At the HSEsol level, KGd3O2NI3 (C2/m) shows a cell volume per atom of 26.2 Å3/atom. At the r²SCAN level, ScCu4As2 (P42/mnm) shows a formation enthalpy of -0.41 eV per atom.